First-principles data

Calculations on a neutral vacant Ge site (VGe) (next to 2 Cr, 5 Ge and 3 Mo) in orthorhombic MoCr2Ge6 (C222, #21) (36-site supercell, all Δμ = 0 relative to the elemental phases) with GGA-PBE yield an E_form of 0.0 eV. Calculations on a neutral H interstitial (H_i) in hexagonal ordered W0.5Mo0.5Te2 (P-6m2, #187) (24-site supercell, all Δμ = 0 relative to the elemental phases) with optB88-vdW (remark: doubtful: it includes the strain energy of another functional's geometry) yield an E_form of 0.6 eV. With PET-OMat-S (machine-learned potential), we obtain for a neutral N vacancy (site 1 of 2) in Hf4CN3 (R-3m) (32-atom cell, from the pure elements) an E_form of 3.4 eV. Calculations on a neutral B vacancy in MnB2 (P6/mmm) (24-atom cell, B-rich) with r²SCAN (remark: not the ground state; doubtful: it includes the strain energy of another functional's geometry) yield an E_form of 0.2 eV. With PBE+D3(BJ), we obtain for a neutral W interstitial in NbWS4 (P-6m2) (24-atom cell, from the pure elements) an E_form of 0.2 eV. Calculations on a neutral vacant Ti site (VTi) (site 1 of 2) in tetragonal HfZrTi2N4 (I-4m2, #119) (32-site supercell, all Δμ = 0 relative to the elemental phases) with PET-MAD-S 1.6 (machine-learned potential) yield an E_form of 2.4 eV. Calculations on a neutral vacant Se site (VSe) in orthorhombic Zn4SSeTe2 (Amm2, #38) (32-site supercell, all Δμ = 0 relative to the elemental phases) with LDA (remark: doubtful: it includes the strain energy of another functional's geometry) yield an E_form of 3.7 eV. Calculations on a neutral Se vacancy in a sheet of HfSSe (36-atom cell, from the pure elements) with WC (remark: doubtful: it includes the strain energy of another functional's geometry) yield an E_form of 3.0 eV. With r²SCAN, we obtain for a neutral vacant Si site (VSi) (next to 4 Ge) in orthorhombic ordered Si0.5Sn0.25Ge0.25 (Pmm2, #25) (24-site supercell, all Δμ = 0 relative to the elemental phases) an E_form of 2.8 eV. Calculations on a neutral vacant Si site (VSi) (next to 4 Ni) in orthorhombic CoNi4Si10 (Immm, #71) (30-site supercell, all Δμ = 0 relative to the elemental phases) with SevenNet-l3i5 (machine-learned potential) yield an E_form of 0.6 eV. With GGA-PBE, we obtain for a neutral vacant Ge site (VGe) (next to 1 Ge and 3 P) in orthorhombic NaGe3P3 (Pmc21, #26) (28-site supercell, all Δμ = 0 relative to the elemental phases) (remark: doubtful: the cell, or its vacuum, may be too small for this result) an E_form of 1.9 eV. Calculations on a neutral vacant Si site (VSi) in tetragonal SnSi2Ge3 (I-4m2, #119) (referenced to the elemental phases, 54 atoms per supercell, biaxial ε∥ = +1% in (001)) with LDA (remark: doubtful) yield an E_form of 2.0 eV.